3C-SiC crystal (F-43m) with 3.0×10²¹ tellurium atoms per cubic centimeter incorporated on 6.25% of its carbon sites, periodic dopants in the neutral charge state, lattice vectors of the r2SCAN-relaxed undoped host, spin-orbit effects omitted
functional: HSE06 on r2SCAN geometries
remark: not checked against measurements
shift of the valence band maximum on doping, referenced to the host atomic cores: 0.191 eV
spectral weight retained by the valence band edge: 76 %
projection of the VBM state onto Te: 22 %
ΔEC on doping (host-core aligned): -0.505 eV
Bloch character retained by the conduction band edge: 97 %
tellurium character of the conduction band edge: 7.4 %

3C-SiC crystal (F-43m) with 1.8×10²¹ phosphorus atoms per cubic centimeter incorporated on 3.7% of its silicon sites, periodic dopants in the neutral charge state, lattice vectors of the r2SCAN-relaxed undoped host, spin-orbit effects omitted
functional: r2SCAN
remark: not checked against measurements
shift of the valence band maximum on doping, referenced to the host atomic cores: -0.057 eV
spectral weight retained by the valence band edge: 98 %
projection of the VBM state onto P: 0.7 %
ΔEC on doping (host-core aligned): -0.082 eV
Bloch character retained by the conduction band edge: 99 %
phosphorus character of the conduction band edge: 5.7 %

3C-SiC (F-43m) with Sn on 0.926% of the Si sites (4.5×10²⁰ cm⁻³), periodic array of neutral dopants, at the undoped r2SCAN lattice, no spin-orbit coupling
functional: TASK on r2SCAN geometries
remark: not checked against measurements
shift of the valence band maximum on doping, referenced to the host atomic cores: 0.005 eV
spectral weight retained by the valence band edge: 98 %
projection of the VBM state onto Sn: 0.9 %
ΔEC on doping (host-core aligned): 0.006 eV
Bloch character retained by the conduction band edge: 99 %
tin character of the conduction band edge: 1.3 %

Si:C (Fd-3m, [C] = 9.2×10²⁰ cm⁻³, 1.85% of Si sites), periodic dopants in the neutral charge state, lattice vectors of the r2SCAN-relaxed undoped host, spin-orbit effects omitted
functional: LAK on r2SCAN geometries
remark: not checked against measurements
shift of the valence band maximum on doping, referenced to the host atomic cores: 0.007 eV
spectral weight retained by the valence band edge: 97 %
projection of the VBM state onto C: 1.3 %
ΔEC on doping (host-core aligned): -0.013 eV
Bloch character retained by the conduction band edge: 88 %
carbon character of the conduction band edge: 3.9 %

R3m-phase InGaZnO4 doped on the Ga site at Ti/(Ti + Ga) = 25 at.% (3.1×10²¹ Ti atoms/cm³), crystal with separate Ga and Zn layers, neutral dopants in a periodic supercell, undoped r2SCAN lattice parameters, without SOC
functional: LAK on r2SCAN geometries
remark: not checked against measurements; dopant states pin the Fermi level, so the carrier count is an estimate
shift of the valence band maximum on doping, referenced to the host atomic cores: -0.122 eV
spectral weight retained by the valence band edge: 97 %
projection of the VBM state onto Ti: 1.0 %
valence-band-edge spin splitting ΔEv (minority − majority): 0.006 eV
ΔEC on doping (host-core aligned): 0.198 eV
Bloch character retained by the conduction band edge: 94 %

4H polytype of SiC (P6₃mc) in which aluminum occupies 1.56% of the carbon sites (7.6×10²⁰ dopants per cm³), periodically repeated neutral dopants, h site coordinated by 4 Si, r2SCAN lattice constants of the pristine host, site symmetry 3m, no SOC
functional: TASK on r2SCAN geometries
remark: not checked against measurements; another form is close in energy, and other methods may prefer it
shift of the valence band maximum on doping, referenced to the host atomic cores: -0.122 eV
spectral weight retained by the valence band edge: 82 %
projection of the VBM state onto Al: 0.5 %
valence-band-edge spin splitting ΔEv (minority − majority): 0.017 eV
ΔEC on doping (host-core aligned): -0.014 eV
Bloch character retained by the conduction band edge: 96 %

Te-doped GaN (P63mc, 1.39% of N sites substituted, 6.1×10²⁰ cm⁻³), periodic dopants in the neutral charge state, lattice vectors of the r2SCAN-relaxed undoped host, spin-orbit effects omitted
functional: LAK on r2SCAN geometries
remark: not checked against measurements
shift of the valence band maximum on doping, referenced to the host atomic cores: 0.035 eV
spectral weight retained by the valence band edge: 93 %
projection of the VBM state onto Te: 9.3 %
ΔEC on doping (host-core aligned): -0.024 eV
Bloch character retained by the conduction band edge: 96 %
tellurium character of the conduction band edge: 0.4 %

GaAs (F-43m) with C on 6.25% of the Ga sites (1.4×10²¹ cm⁻³), periodic array of neutral dopants, at the undoped r2SCAN lattice, no spin-orbit coupling
functional: LAK on r2SCAN geometries
remark: not checked against measurements; its carriers are neither clearly free nor bound
shift of the valence band maximum on doping, referenced to the host atomic cores: -0.051 eV
spectral weight retained by the valence band edge: 93 %
projection of the VBM state onto C: 1.2 %
valence-band-edge spin splitting ΔEv (minority − majority): 0.012 eV